First-principles data

| compound | system | method | remark | result |
|---|---|---|---|---|
| adsorbate-free Mo(110) | reaction SiMe3* → SiMe2* + Me* (further dissociation; following SiMe3(NMe2) → SiMe3* + NMe2*; the grafted Si is bonded to three Mo of the surface), surface supercell of 1.12 nm² | transition-state theory on RPBE//r2SCAN+rVV10 | not checked against measurements | log10(k/s⁻¹) at 100 °C 5.0; log10(k/s⁻¹) at 200 °C 6.6; log10(k/s⁻¹) at 300 °C 7.7; log10(k/s⁻¹) at 400 °C 8.4 |
| H-terminated Si(001)-(2×1) | reaction Ge2H6(g) + H* → GeH3* + GeH4(g) (exchange with a surface group; the molecule's Ge atom gives one of its own H atoms to the leaving group, and takes the surface's) at a surface Ge atom next to Si, surface supercell of 2.36 nm² | transition-state theory on ωB97M-V//r2SCAN+rVV10 | not checked against measurements | log10 of the surface reaction rate constant in s⁻¹, starting from the adsorbed state, at 800 °C 5.5; log10 of the surface reaction rate constant in s⁻¹, starting from the adsorbed state, at 1000 °C 6.9 |
| otherwise clean In0.25Ga0.75N(10-10) | reaction CH3* + H* → CH4(g) (recombinative desorption) at two bonded surface atoms (Ga-CH3 and N-H), 1.39 nm² cell | transition-state theory on rev-vdW-DF2//r2SCAN+rVV10 | r2SCAN+rVV10 missed its lab check on barriers; one random arrangement of the alloy | log10(k/s⁻¹) at 700 °C 1.7; log10(k/s⁻¹) at 900 °C 3.6; log10(k/s⁻¹) at 1100 °C 5.0 |
| amorphous SiO2 with a surface OH concentration of 4.1 per nm² | reaction O-H* + O-SiPh(OMe)2* → (O)2SiPh(OMe)* + MeOH (later ligand exchange; following O-H* + SiPh(OMe)3 → O-SiPh(OMe)2* + MeOH; the grafted Si is bonded to one O of the surface), surface supercell of 1.45 nm² | transition-state theory on HSE06-D3(BJ)//r2SCAN+rVV10 | r2SCAN+rVV10 missed its lab check on barriers; a lower path may exist; may be largely strain; one patch of a glass that a learned potential made | log10(k/s⁻¹) at 100 °C -13.3; log10(k/s⁻¹) at 200 °C -7.9; log10(k/s⁻¹) at 300 °C -4.4; log10(k/s⁻¹) at 400 °C -2.0 |
| amorphous Si3N4 with 4.3 NH2 and 4.3 NH per nm² | etch step (*N)3SiF + HF(g) + H2O(g) → (*N)2SiF2 + *NH + H2O(g) (HF breaking the Si-N back bond, with H2O as the proton's relay), initial Si site coordination: 1 F at 1.59 Å + 3 N at 1.73/1.76/1.78 Å, A_cell = 1.16 nm² | transition-state theory on rev-vdW-DF2//r2SCAN+rVV10 | r2SCAN+rVV10 missed its lab check on barriers; its edge-sharing tetrahedra may be unusually reactive; one patch of a glass that a learned potential made; one site of one small amorphous model; the surface is metastable, as it has a lower form | log10 of the surface reaction rate constant in s⁻¹ at 25 °C, from the adsorbed state -7.7; log10 of the surface reaction rate constant in s⁻¹ at 250 °C, from the adsorbed state 1.2; log10 of the surface reaction rate constant in s⁻¹ at 600 °C, from the adsorbed state 6.0 |
| Si(001)-2×1 surface with a single subsurface C atom beneath the reactive site, otherwise clean | reaction PH2* → PH* + H* (decomposition of an adsorbed fragment; the group's H moves to a surface Si atom that is three or more bonds from its site, and its P atom bonds to a surface Si atom that is two bonds from its site) at the two atoms of one dimer (Si-PH2 and Si-H), surface supercell of 2.36 nm² | transition-state theory on rev-vdW-DF2//r2SCAN+rVV10 | r2SCAN+rVV10 missed its lab check on barriers | common logarithm of the rate constant in s⁻¹ for going from an intermediate over the barrier at 400 °C 7.7; common logarithm of the rate constant in s⁻¹ for going from an intermediate over the barrier at 600 °C 8.9; common logarithm of the rate constant in s⁻¹ for going from an intermediate over the barrier at 800 °C 9.7; common logarithm of the rate constant in s⁻¹ for going from an intermediate over the barrier at 1000 °C 10.2 |
| Si(110) with one H on each top Si atom | etch step I(g) → I (on its neighbour Si), with the surface's Si-Si parted (the first reaction of I• near the Si-Si chain bond of (*Si)(*SiH)2SiI), cell area 1.25 nm² | transition-state theory on HSE06-D3(BJ)//r2SCAN+rVV10 with a ωB97M-V cluster correction | r2SCAN+rVV10 missed its lab check on barriers; a barrierless path may exist; another bond may react more easily; semilocal DFT tends to lower or remove radicals' barriers | log10 of the surface reaction rate constant in s⁻¹ at 25 °C, from the adsorbed state 7.2; log10 of the surface reaction rate constant in s⁻¹ at 250 °C, from the adsorbed state 9.6; log10 of the surface reaction rate constant in s⁻¹ at 600 °C, from the adsorbed state 10.9 |
| biaxially strained Cl-covered Si(001)-(2×1), ε = −1.5% | reaction Sn (second layer) + Si (top layer) → Sn (top layer) + Si (second layer) (direct exchange between the top two layers; the two bonded atoms swap places directly, with no adatom or vacancy to help), surface supercell of 2.29 nm² | transition-state theory on RPBE//r2SCAN+rVV10 | not checked against measurements | log10(k/s⁻¹) at 400 °C -2.9; log10(k/s⁻¹) at 600 °C 1.1; log10(k/s⁻¹) at 800 °C 3.6; log10(k/s⁻¹) at 1000 °C 5.3 |
| hydroxylated α-Al2O3(0001), with 15.3 bridging OH per nm² | reaction O-H* + O-AlMeCl* → (O)2AlCl* + CH4 (later ligand exchange; following O-H* + AlMe2Cl → O-AlMeCl* + CH4; the grafted Al is bonded to one O and two OH of the surface), 1.37 nm² cell | transition-state theory on ωB97M-V//r2SCAN+rVV10 | r2SCAN+rVV10 missed its lab check on barriers | log10(k/s⁻¹) at 100 °C 4.6; log10(k/s⁻¹) at 200 °C 6.3; log10(k/s⁻¹) at 300 °C 7.4; log10(k/s⁻¹) at 400 °C 8.2 |
| F-terminated Ge(111) (one F per surface Ge atom) | etch step (*Ge)3GeF + HF(g) → (*Ge)2GeF2 + *GeH (HF breaking the Ge-Ge back bond), in-plane cell area of 1.25 nm² | transition-state theory on HSE06-D3(BJ)//r2SCAN+rVV10 with a ωB97M-V cluster correction | r2SCAN+rVV10 missed its lab check on barriers | log10 k (k in s⁻¹, reaction from the adsorbed state, 25 °C) -20.8; log10 k (k in s⁻¹, reaction from the adsorbed state, 250 °C) -6.5 |
| hydroxylated bixbyite In2O3(111) with 3.4 bridging OH/nm² | reaction O-H* + O-InMe2* → (O)2InMe* + CH4 (later ligand exchange; following O-H* + InMe3 → O-InMe2* + CH4; the grafted In is bonded to one O and one OH of the surface), surface supercell of 1.78 nm² | transition-state theory on rev-vdW-DF2//r2SCAN+rVV10 | r2SCAN+rVV10 missed its lab check on barriers; a lower path may exist | log10(k/s⁻¹) at 100 °C -3.0; log10(k/s⁻¹) at 200 °C 0.4; log10(k/s⁻¹) at 300 °C 2.6; log10(k/s⁻¹) at 400 °C 4.2 |
| (111) surface of iridium carrying 8.8 F per nm² on the terrace | etch step *IrF3 + *F → IrF4(g) (the Ir is an adatom, and takes F from the terrace), cell area 1.02 nm² | transition-state theory on RPBE//r2SCAN+rVV10 | not checked against measurements; the products lie above the transition state | log10(k/s⁻¹) for barrier crossing at 25 °C -3.0; log10(k/s⁻¹) for barrier crossing at 250 °C 3.8; log10(k/s⁻¹) for barrier crossing at 600 °C 7.4 |